Calculated properties

zinc-blende BP, Na$_\text{B}$ defect / r2SCAN / unpaired-spin count for q = +2: 0.0 / unpaired-spin count for q = +1: 1 / unpaired-spin count for q = 0: 0.0 / unpaired-spin count for q = -1: 1 / unpaired-spin count for q = -2: 0.0 / m$_{loc}$(Na), q = +1, PAW-sphere projection: 0.01 μB
hexagonal GeO$_{2}$, F$_\text{i}$ defect / r2SCAN (remark: the spin is unsure; a lower state may be missing; the guest may have taken a host atom's site) / unpaired-spin count for q = +2: 1 / m$_{loc}$(F), q = +2, PAW-sphere projection: 0.01 μB
hexagonal BN, Pd$_\text{B}$ defect / r2SCAN+rVV10 (remark: the spin is unsure) / unpaired-spin count for q = +1: 0.0 / unpaired-spin count for q = 0: 1 / unpaired-spin count for q = -1: 2 / unpaired-spin count for q = -2: 1 / unpaired-spin count for q = -3: 0.0 / m$_{loc}$(Pd), q = 0, PAW-sphere projection: 0.40 μB
MgO [Fm-3m], interstitial Cu / r2SCAN (remark: the spin is unsure; a lower state may be missing) / unpaired-spin count for q = +2: 1 / unpaired-spin count for q = +1: 0.0 / unpaired-spin count for q = 0: 1 / m$_{loc}$(Cu), q = +2, PAW-sphere projection: 0.48 μB
Al$_{3}$YN$_{4}$ [Cm], H$_\text{N}$ defect, ordered alloy, lattice site 2a, coordination shell Al ×2, Y ×2 at avg. 1.99 Å / r2SCAN / unpaired-spin count for q = +2: 0.0 / unpaired-spin count for q = +1: 1 / unpaired-spin count for q = 0: 0.0 / m$_{loc}$(H), q = +1, PAW-sphere projection: 0.00 μB
Al$_{7}$BN$_{8}$ [Cm], O$_\text{i}$ defect, alloy with an ordered atomic arrangement / r2SCAN (remark: the spin is unsure; a lower state may be missing; the guest may have taken a host atom's site) / unpaired-spin count for q = +1: 1 / unpaired-spin count for q = 0: 0.0 / m$_{loc}$(O), q = +1, PAW-sphere projection: 0.01 μB
wurtzite ZnO, Co$_\text{Zn}$ defect / r2SCAN / unpaired-spin count for q = +1: 4 / unpaired-spin count for q = 0: 3 / m$_{loc}$(Co), q = +1, PAW-sphere projection: 2.96 μB / m$_{loc}$(Co), q = 0, PAW-sphere projection: 2.61 μB
zinc-blende GeSi, Ca$_\text{Si}$ defect / r2SCAN / unpaired-spin count for q = +1: 1 / unpaired-spin count for q = 0: 0.0 / unpaired-spin count for q = -1: 1 / unpaired-spin count for q = -2: 0.0 / m$_{loc}$(Ca), q = +1, PAW-sphere projection: 0.07 μB / m$_{loc}$(Ca), q = -1, PAW-sphere projection: 0.03 μB